| compound | space group | method | average DOS within approximately ±0.2 eV of the Fermi level [states/eV per atom] | spin polarization P close to the Fermi level [%] | highest spin magnetic moment among all atomic sites [μB] | expt. |
|---|---|---|---|---|---|---|
| tetragonal La2CoO4 | I4/mmm | PBEsol | 0.394 | -69.33 | 1.412 | La2CoO4 (phase not stated): ordered moment = 2.9 μB (single crystal, for Co, same in both magnetic phases, not corrected for zero-point reduction, neutron diffraction) |